Computed values

Q: What does GGA-PBEsol give for hexagonal chromium aluminum nitride (Cr3AlN2) in P63/mmc?
A: The E_form is -0.4 eV/atom.

Q: What does r2SCAN+D3(BJ) give for C12H16Cl2AgN4O8 in P-1?
A: The E_form is -0.1 eV/atom.